Calculated properties

| formula | system | theory | remark | net spin on all the Al atoms [electrons] | net spin on all the Mo atoms [electrons] | net spin on all the N atoms [electrons] |
|---|---|---|---|---|---|---|
| 2H-aluminum nitride | substitutional Mo on the Al site (Mo_Al), spin-1/2 center with charge 0, near-Cs symmetry | DD-PBE0 on HSE06 geometries | the ground state is unsure | 0.05 | 0.79 | 0.16 |